Calculated properties

formula; case; functional; remark; core-level C 1s binding-energy shift (relative to the perfect crystal) [eV]
diamond (C); complex of Be at a substitutional site and Mg at a substitutional site (Be_C–Mg_C), charge -2, atom: C with 3 C at 1.51 to 1.55 Å, 1 Be at 1.61 Å and 1 Mg at 2.25 Å, 1.6 Å from the defect; PBEsol ΔSCF on r2SCAN geometries; "such values missed their lab check; one k-point can split like atoms by about 0.3 eV"; -2.98